Relaxed structures from a DFT study of Au on Si's site next to interstitial Li in Si (Fd-3m)

They can include metastable forms, forms that only their symmetry keeps from distorting, and reference structures, such as a clean host or a free molecule. Many lattices were held, and may come from another functional. Learned potentials proposed many of the starting structures, and made any amorphous part.

A supercell with the defect (1 Au, 1 Li and 215 Si atoms, net moment 2 μB), relaxed in r2SCAN:
217
Lattice="16.3327 0 0 0 0 16.3327 0 -16.3327 0" pbc="T T T"
Au 6.203 -15.578 0.605
Si 8.881 -12.896 0.642
Si 3.336 -2.108 0.63
Si 0.678 -15.648 0.677
Si 11.565 -15.648 0.678
Si 3.411 -12.939 0.682
Si 14.29 -12.928 0.678
Si 0.679 -10.207 0.678
Si 6.128 -10.212 0.678
Si 11.589 -10.187 0.672
Si 3.403 -7.49 0.682
Si 8.848 -7.487 0.678
Si 14.291 -7.486 0.678
Si 0.656 -4.788 0.689
Si 6.129 -4.766 0.677
Si 11.57 -4.765 0.678
Si 8.838 -2.033 0.682
Si 14.287 -2.041 0.682
Si 10.196 -14.283 2.024
Si 15.648 -14.29 2.041
Si 2.044 -11.567 2.038
Si 7.494 -11.581 2.024
Si 12.929 -11.566 2.037
Si 4.768 -8.85 2.039
Si 10.211 -8.848 2.037
Si 15.651 -8.847 2.041
Si 2.04 -6.133 2.043
Si 7.486 -6.129 2.041
Si 12.93 -6.126 2.041
Si 4.758 -3.425 2.048
Si 10.21 -3.4 2.038
Si 15.644 -3.404 2.043
Si 2.02 -0.686 2.048
Li 4.773 -0.671 2.031
Si 12.926 -0.676 2.038
Si 4.731 -14.295 2.077
Si 7.482 -0.715 2.078
Si 8.84 -15.652 3.395
Si 14.287 -15.651 3.403
Si 0.673 -12.922 3.398
Si 6.125 -12.937 3.395
Si 11.563 -12.933 3.394
Si 3.405 -10.21 3.4
Si 8.844 -10.214 3.394
Si 14.288 -10.208 3.401
Si 0.678 -7.49 3.406
Si 6.125 -7.49 3.403
Si 11.569 -7.489 3.401
Si 3.394 -4.774 3.413
Si 8.855 -4.772 3.398
Si 14.286 -4.765 3.406
Si 0.671 -2.05 3.413
Si 11.567 -2.039 3.4
Si 3.339 -15.6 3.468
Si 6.177 -2.107 3.469
Si 1.986 -14.263 4.819
Si 7.486 -14.291 4.759
Si 12.926 -14.288 4.761
Si 4.767 -11.567 4.761
Si 10.208 -11.569 4.758
Si 15.647 -11.564 4.764
Si 2.042 -8.851 4.764
Si 7.489 -8.85 4.761
Si 12.93 -8.847 4.762
Si 4.764 -6.134 4.767
Si 10.212 -6.13 4.764
Si 15.65 -6.126 4.765
Si 7.513 -3.459 4.82
Si 2.037 -3.408 4.77
Si 12.926 -3.402 4.764
Si 4.757 -0.687 4.786
Si 10.209 -0.677 4.761
Si 15.644 -0.68 4.767
Si 6.128 -15.649 6.127
Si 11.57 -15.65 6.126
Si 3.407 -12.923 6.132
Si 8.847 -12.93 6.122
Si 14.289 -12.93 6.124
Si 0.68 -10.21 6.125
Si 6.127 -10.207 6.126
Si 11.568 -10.208 6.121
Si 3.4 -7.491 6.128
Si 8.847 -7.488 6.124
Si 14.289 -7.487 6.126
Si 0.676 -4.768 6.13
Si 11.567 -4.764 6.125
Si 3.393 -2.051 6.136
Si 8.854 -2.037 6.133
Si 14.286 -2.044 6.128
Si 0.656 -15.66 6.15
Si 6.116 -4.79 6.152
Si 4.763 -14.292 7.49
Si 10.208 -14.289 7.484
Si 15.642 -14.288 7.495
Si 2.04 -11.566 7.49
Si 7.487 -11.569 7.484
Si 12.93 -11.567 7.482
Si 4.763 -8.849 7.488
Si 10.21 -8.847 7.483
Si 15.652 -8.847 7.486
Si 2.041 -6.127 7.488
Si 7.488 -6.136 7.497
Si 12.93 -6.124 7.486
Si 4.762 -3.406 7.495
Si 10.211 -3.404 7.491
Si 15.649 -3.403 7.488
Si 2.038 -0.682 7.495
Si 7.485 -0.681 7.49
Si 12.928 -0.681 7.488
Si 8.847 -15.65 8.848
Si 14.291 -15.651 8.847
Si 0.681 -12.932 8.849
Si 6.126 -12.93 8.848
Si 11.571 -12.928 8.842
Si 8.849 -10.206 8.843
Si 14.292 -10.208 8.847
Si 0.68 -7.488 8.849
Si 6.125 -7.487 8.848
Si 11.568 -7.485 8.847
Si 8.845 -4.763 8.85
Si 14.288 -4.764 8.849
Si 3.402 -15.654 8.851
Si 3.404 -10.211 8.85
Si 3.399 -4.767 8.853
Si 0.677 -2.045 8.853
Si 6.123 -2.042 8.851
Si 11.566 -2.04 8.851
Si 2.044 -14.29 10.212
Si 7.488 -14.288 10.208
Si 12.94 -14.288 10.197
Si 4.767 -11.569 10.21
Si 10.212 -11.565 10.2
Si 15.655 -11.568 10.207
Si 2.043 -8.849 10.209
Si 7.489 -8.837 10.197
Si 12.931 -8.845 10.206
Si 4.763 -6.128 10.21
Si 10.209 -6.121 10.207
Si 15.652 -6.125 10.208
Si 2.04 -3.404 10.213
Si 7.486 -3.4 10.212
Si 12.928 -3.401 10.209
Si 4.765 -0.679 10.212
Si 10.207 -0.677 10.21
Si 15.649 -0.681 10.21
Si 11.587 -15.646 11.549
Si 6.13 -10.189 11.549
Si 0.678 -15.65 11.569
Si 6.126 -15.65 11.572
Si 3.41 -12.936 11.577
Si 8.853 -12.923 11.561
Si 14.294 -12.929 11.566
Si 0.684 -10.21 11.57
Si 11.57 -10.206 11.566
Si 3.404 -7.49 11.571
Si 8.848 -7.483 11.566
Si 14.291 -7.485 11.57
Si 0.679 -4.764 11.572
Si 6.127 -4.767 11.569
Si 11.566 -4.76 11.57
Si 3.403 -2.041 11.571
Si 8.84 -2.033 11.577
Si 14.286 -2.04 11.571
Si 4.781 -14.287 12.943
Si 10.238 -14.286 12.896
Si 15.652 -14.29 12.93
Si 2.047 -11.572 12.931
Si 12.936 -11.566 12.925
Si 7.49 -11.537 12.896
Si 4.767 -8.85 12.93
Si 10.211 -8.841 12.925
Si 15.656 -8.847 12.928
Si 2.041 -6.129 12.927
Si 7.487 -6.125 12.93
Si 12.93 -6.121 12.928
Si 4.767 -3.401 12.928
Si 10.205 -3.397 12.931
Si 15.647 -3.402 12.927
Si 2.044 -0.677 12.928
Si 7.489 -0.663 12.943
Si 12.926 -0.677 12.929
Si 3.411 -15.655 14.3
Si 8.879 -15.614 14.257
Si 14.288 -15.65 14.291
Si 0.683 -12.932 14.292
Si 6.163 -12.897 14.257
Si 11.574 -12.923 14.282
Si 3.411 -10.217 14.296
Si 8.854 -10.202 14.282
Si 14.295 -10.206 14.288
Si 0.682 -7.489 14.292
Si 6.127 -7.488 14.291
Si 11.571 -7.482 14.288
Si 3.408 -4.773 14.284
Si 8.845 -4.762 14.291
Si 14.288 -4.762 14.292
Si 0.672 -2.036 14.284
Si 6.122 -2.034 14.299
Si 11.559 -2.033 14.296
Si 12.927 -14.287 15.649
Si 7.564 -14.212 15.574
Si 4.782 -11.583 15.646
Si 15.654 -11.569 15.65
Si 10.24 -11.536 15.645
Si 7.49 -8.849 15.648
Si 12.941 -8.836 15.647
Si 10.208 -6.123 15.65
Si 15.643 -6.134 15.649
Si 1.986 -3.458 15.623
Si 10.193 -0.661 15.646
Si 2.047 -14.292 15.652
Si 2.046 -8.85 15.65
Si 4.765 -6.129 15.653
Si 7.485 -3.398 15.652
Si 12.926 -3.398 15.65
Si 4.729 -0.717 15.658
Si 15.648 -0.679 15.653

A supercell with the defect (1 Au, 1 Li and 63 Si atoms, net moment 2 μB), relaxed in r2SCAN:
65
Lattice="10.8884 0 0 0 0 10.8885 0 -10.8885 0" pbc="T T T"
Au 6.201 -10.133 0.604
Si 8.867 -7.466 0.646
Si 3.344 -2.1 0.63
Si 0.676 -10.203 0.677
Si 3.408 -7.494 0.682
Si 0.673 -4.771 0.675
Si 6.129 -4.768 0.677
Si 8.84 -2.037 0.681
Si 10.196 -8.841 2.026
Si 2.041 -6.124 2.04
Si 7.492 -6.136 2.026
Si 4.762 -3.421 2.044
Si 10.209 -3.403 2.04
Si 2.023 -0.682 2.044
Li 4.773 -0.671 2.03
Si 4.732 -8.851 2.075
Si 7.481 -0.713 2.075
Si 8.84 -10.208 3.398
Si 0.669 -7.486 3.396
Si 6.125 -7.493 3.398
Si 3.396 -4.77 3.411
Si 8.846 -4.775 3.396
Si 0.675 -2.048 3.41
Si 3.347 -10.156 3.459
Si 6.175 -2.098 3.459
Si 2.002 -8.82 4.803
Si 7.488 -8.845 4.762
Si 4.766 -6.126 4.766
Si 10.206 -6.126 4.763
Si 2.038 -3.406 4.768
Si 7.512 -3.442 4.803
Si 4.761 -0.683 4.782
Si 10.207 -0.678 4.766
Si 0.672 -10.202 6.132
Si 6.128 -10.205 6.128
Si 3.41 -7.489 6.137
Si 8.847 -7.486 6.127
Si 0.677 -4.767 6.13
Si 6.131 -4.772 6.132
Si 3.396 -2.048 6.133
Si 8.844 -2.034 6.137
Si 4.778 -8.845 7.498
Si 10.221 -8.845 7.473
Si 2.044 -6.128 7.489
Si 7.488 -6.112 7.473
Si 4.766 -3.405 7.486
Si 10.205 -3.4 7.489
Si 2.039 -0.679 7.486
Si 7.488 -0.666 7.498
Si 8.866 -10.175 8.826
Si 0.679 -7.486 8.847
Si 6.157 -7.467 8.826
Si 3.411 -4.777 8.849
Si 8.847 -4.767 8.847
Si 0.667 -2.034 8.849
Si 3.407 -10.21 8.855
Si 6.124 -2.039 8.855
Si 7.56 -8.772 10.133
Si 2.043 -8.845 10.206
Si 4.78 -6.138 10.204
Si 10.222 -6.112 10.206
Si 2.001 -3.443 10.18
Si 7.489 -3.402 10.206
Si 4.73 -0.716 10.214
Si 10.195 -0.664 10.204

A supercell with the defect (1 Au, 1 Li and 63 Si atoms, net moment 2 μB), relaxed in HSE06:
65
Lattice="10.8884 0 0 0 0 10.8885 0 -10.8885 0" pbc="T T T"
Au 6.198 -10.134 0.607
Si 8.869 -7.464 0.644
Si 3.341 -2.103 0.633
Si 0.676 -10.203 0.676
Si 3.408 -7.494 0.681
Si 0.673 -4.771 0.676
Si 6.13 -4.768 0.677
Si 8.839 -2.037 0.68
Si 10.196 -8.84 2.024
Si 2.042 -6.124 2.039
Si 7.493 -6.137 2.025
Si 4.763 -3.421 2.043
Si 10.209 -3.402 2.039
Si 2.023 -0.682 2.043
Li 4.76 -0.683 2.044
Si 4.725 -8.85 2.082
Si 7.482 -0.719 2.081
Si 8.839 -10.206 3.398
Si 0.669 -7.486 3.395
Si 6.127 -7.493 3.398
Si 3.396 -4.771 3.41
Si 8.846 -4.775 3.395
Si 0.674 -2.048 3.41
Si 3.343 -10.159 3.463
Si 6.172 -2.101 3.463
Si 2 -8.818 4.805
Si 7.489 -8.844 4.762
Si 4.767 -6.126 4.764
Si 10.207 -6.125 4.761
Si 2.039 -3.405 4.767
Si 7.514 -3.443 4.805
Si 4.761 -0.682 4.783
Si 10.207 -0.677 4.764
Si 0.672 -10.204 6.132
Si 6.129 -10.204 6.128
Si 3.411 -7.489 6.137
Si 8.848 -7.485 6.126
Si 0.677 -4.767 6.129
Si 6.129 -4.772 6.132
Si 3.395 -2.049 6.133
Si 8.844 -2.033 6.137
Si 4.781 -8.843 7.498
Si 10.223 -8.844 7.471
Si 2.046 -6.126 7.487
Si 7.489 -6.11 7.471
Si 4.766 -3.404 7.486
Si 10.206 -3.399 7.487
Si 2.04 -0.678 7.486
Si 7.489 -0.664 7.498
Si 8.868 -10.173 8.824
Si 0.68 -7.485 8.845
Si 6.16 -7.465 8.825
Si 3.411 -4.778 8.85
Si 8.848 -4.765 8.846
Si 0.667 -2.033 8.849
Si 3.407 -10.209 8.856
Si 6.125 -2.038 8.855
Si 7.561 -8.771 10.132
Si 2.044 -8.844 10.205
Si 4.782 -6.138 10.204
Si 10.223 -6.11 10.203
Si 2 -3.444 10.178
Si 7.489 -3.401 10.205
Si 4.724 -0.721 10.213
Si 10.195 -0.662 10.203

A supercell with the defect (1 Au, 1 Li and 63 Si atoms, net moment 2 μB), relaxed in PBEsol:
65
Lattice="10.8884 0 0 0 0 10.8885 0 -10.8885 0" pbc="T T T"
Au 6.201 -10.131 0.604
Si 8.865 -7.467 0.648
Si 3.345 -2.099 0.622
Si 0.678 -10.204 0.677
Si 3.41 -7.495 0.685
Si 0.671 -4.774 0.673
Si 6.129 -4.766 0.677
Si 8.838 -2.035 0.684
Si 10.196 -8.842 2.026
Si 2.042 -6.122 2.04
Si 7.49 -6.137 2.026
Si 4.765 -3.413 2.041
Si 10.211 -3.402 2.04
Si 2.031 -0.679 2.041
Li 4.767 -0.676 2.036
Si 4.738 -8.859 2.07
Si 7.473 -0.707 2.069
Si 8.84 -10.209 3.396
Si 0.669 -7.485 3.395
Si 6.123 -7.493 3.397
Si 3.399 -4.766 3.407
Si 8.847 -4.775 3.395
Si 0.679 -2.045 3.407
Si 3.346 -10.149 3.459
Si 6.182 -2.098 3.459
Si 1.996 -8.817 4.809
Si 7.488 -8.844 4.761
Si 4.764 -6.124 4.764
Si 10.205 -6.127 4.764
Si 2.039 -3.405 4.767
Si 7.515 -3.447 4.808
Si 4.763 -0.681 4.774
Si 10.209 -0.68 4.764
Si 0.668 -10.202 6.136
Si 6.127 -10.205 6.125
Si 3.412 -7.489 6.138
Si 8.846 -7.487 6.129
Si 0.678 -4.767 6.129
Si 6.132 -4.776 6.135
Si 3.398 -2.046 6.128
Si 8.844 -2.032 6.138
Si 4.779 -8.847 7.499
Si 10.219 -8.845 7.476
Si 2.044 -6.129 7.489
Si 7.488 -6.114 7.476
Si 4.764 -3.404 7.484
Si 10.204 -3.4 7.489
Si 2.04 -0.68 7.484
Si 7.486 -0.665 7.499
Si 8.864 -10.177 8.828
Si 0.678 -7.487 8.848
Si 6.156 -7.469 8.828
Si 3.413 -4.778 8.849
Si 8.846 -4.767 8.848
Si 0.666 -2.032 8.849
Si 3.409 -10.213 8.856
Si 6.121 -2.037 8.855
Si 7.555 -8.777 10.138
Si 2.045 -8.845 10.206
Si 4.78 -6.139 10.206
Si 10.219 -6.114 10.205
Si 1.997 -3.447 10.176
Si 7.488 -3.4 10.206
Si 4.737 -0.709 10.222
Si 10.193 -0.664 10.206

A supercell with the defect (1 Au, 1 Li and 63 Si atoms, net moment 2 μB), relaxed in RPBE:
65
Lattice="10.8884 0 0 0 0 10.8885 0 -10.8885 0" pbc="T T T"
Au 6.211 -10.121 0.594
Si 8.871 -7.462 0.649
Si 3.341 -2.103 0.63
Si 0.677 -10.204 0.677
Si 3.407 -7.494 0.683
Si 0.673 -4.772 0.675
Si 6.129 -4.767 0.677
Si 8.84 -2.037 0.683
Si 10.196 -8.843 2.027
Si 2.041 -6.123 2.04
Si 7.49 -6.137 2.027
Si 4.763 -3.418 2.043
Si 10.21 -3.403 2.04
Si 2.027 -0.681 2.044
Li 4.772 -0.671 2.033
Si 4.727 -8.851 2.08
Si 7.481 -0.717 2.079
Si 8.84 -10.209 3.399
Si 0.668 -7.486 3.395
Si 6.123 -7.492 3.399
Si 3.397 -4.768 3.41
Si 8.846 -4.775 3.394
Si 0.676 -2.047 3.41
Si 3.343 -10.154 3.463
Si 6.177 -2.101 3.462
Si 1.997 -8.817 4.808
Si 7.488 -8.845 4.762
Si 4.764 -6.125 4.766
Si 10.205 -6.127 4.763
Si 2.038 -3.406 4.768
Si 7.515 -3.447 4.807
Si 4.761 -0.682 4.778
Si 10.207 -0.68 4.766
Si 0.671 -10.204 6.133
Si 6.127 -10.205 6.126
Si 3.411 -7.49 6.139
Si 8.846 -7.486 6.128
Si 0.677 -4.767 6.13
Si 6.129 -4.774 6.133
Si 3.397 -2.048 6.131
Si 8.843 -2.033 6.138
Si 4.778 -8.848 7.499
Si 10.222 -8.845 7.472
Si 2.044 -6.128 7.489
Si 7.488 -6.111 7.472
Si 4.765 -3.405 7.485
Si 10.204 -3.4 7.489
Si 2.039 -0.679 7.485
Si 7.485 -0.666 7.499
Si 8.869 -10.178 8.822
Si 0.678 -7.487 8.847
Si 6.155 -7.464 8.823
Si 3.412 -4.778 8.85
Si 8.846 -4.767 8.847
Si 0.666 -2.032 8.849
Si 3.407 -10.213 8.856
Si 6.122 -2.039 8.855
Si 7.573 -8.76 10.121
Si 2.044 -8.845 10.206
Si 4.78 -6.139 10.206
Si 10.222 -6.111 10.205
Si 1.998 -3.446 10.177
Si 7.488 -3.402 10.206
Si 4.726 -0.72 10.216
Si 10.194 -0.664 10.205
